DFT results

According to PBEsol, interstitial H at the coincidence interface of B20 CoSi(001) with Ti(0001) (area per solute 1.15 nm², surface cell ratio 6:15, relative rotation 0°, residual Ti strain 3.4% / -0.5%) (remark: not checked against measurements; an idealized interface, with no sites tried inside the Ti; the partner has distorted; the interface was relaxed in a higher electronic state) has an energy of the solute at its most stable segregation site minus that at an interstitial site in bulk CoSi of -1.48 eV.
At the r²SCAN level, interstitial C at the coincidence interface of B20 CoSi(001) with Ru(0001) (interstitial solute at its most stable position, 0.96 nm² of interface per solute, lattices rotated 11.6° and matched at 5:15 surface cells, imposed ruthenium strains 2.5% and -1.4%) (remark: not checked against measurements; an idealized interface, with no sites tried inside the Ru; the host has moments that may be an artifact; the interface was relaxed in a higher electronic state) shows a segregation energy relative to an interstitial site in bulk CoSi (negative = favourable) of -3.33 eV.
At the RPBE level, interstitial F at the coincidence interface of B20 CoSi(001) with Ta-terminated WC-type TaN(0001) (one solute per 1.54 nm² of interface, lattice-matched at 8:21 surface cells with a 0° twist, mismatch strain of -0.5% and -1.5% taken up by TaN) (remark: not checked against measurements; an idealized interface, with no sites tried inside the TaN; the interface was relaxed in a higher electronic state) shows an energy of the solute at its most stable segregation site minus that at an interstitial site in bulk CoSi of -4.02 eV.
At the PBEsol level, interstitial O at the coincidence interface of B20 CoSi(001) with N-terminated TiN(111) (one solute atom per 1.15 nm², matched at 6:15 surface cells, rotated by 0°, TiN strained by 1.5% and -2.4%) (remark: not checked against measurements; an idealized interface, with no sites tried inside the TiN; the interface was relaxed in a higher electronic state) shows an energy of the solute at its most stable segregation site minus that at an interstitial site in bulk CoSi of -2.96 eV.
At the PBEsol level, interstitial C at the coincidence interface of B20 CoSi(001) with O-terminated α-quartz SiO2(0001) (one solute per 1.54 nm² of interface, lattice-matched at 8:7 surface cells with a 0° twist, mismatch strain of 2.9% and 1.8% taken up by SiO2) (remark: not checked against measurements; an idealized interface, with no sites tried inside the SiO2; the partner has distorted; the host has moments that may be an artifact; the interface was relaxed in a higher electronic state) shows an energy of the solute at its most stable segregation site minus that at an interstitial site in bulk CoSi of -4.15 eV.